DFT results

Within r²SCAN, AuGeS3Sc [#63] is found to have a bulk elastic modulus of 57 GPa.
Within r²SCAN, Ge2Rh2Th [#139] is found to have a calculated electronic band gap of 0.00 eV.
Ni2Rh3Pt3 [Pmmm] was studied in r²SCAN, where its ΔEf equals -0.05 eV/atom.
Within r2SCAN+rVV10, AlPoSn [#166] is found to have a N(EF) including spin-orbit coupling of 0.00 per eV per atom.